Within r2SCAN+rVV10, the band of the Si-H stretch of SiH bonded to Cl and two Si (one mode per cell) at the reacting site before the step Cl* + H* → HCl(g) (with one atom from each of two neighbouring top atoms that aren't dimerised (SiH-Cl and GeH-H); each site atom also has an outer H) on Si (001) (2×1 phase, H-capped elsewhere) (lateral cell size 2.4 nm²) is found to have a harmonic wavenumber of 2164 cm-1, an anharmonic wavenumber (Morse estimate) of 2082 cm-1 and a harmonic wavenumber with D in place of H of 1555 cm-1.